Ca2MgPd2Ga5 in P4/mbm | DFT-r2SCAN | mean Bader basin volume (Ca) 13.2 Å³ | mean Bader basin volume (Mg) 7.4 Å³ | mean Bader basin volume (Pd) 21.0 Å³ | mean Bader basin volume (Ga) 22.6 Å³
SrIn3Ga2 in No. 71 | DFT-r2SCAN | colour CIELAB (L*) 85 | colour CIELAB (a*) 0.00 | colour CIELAB (b*) -2 | colour CIELAB (C*) 2
K2MnGeF6 in R-3 | r2SCAN+U | net magnetic moment 0.00 μB/atom
LaSc2MgCu4 in R-3m | DFT-r2SCAN | states at the Fermi level 0.65 per eV per atom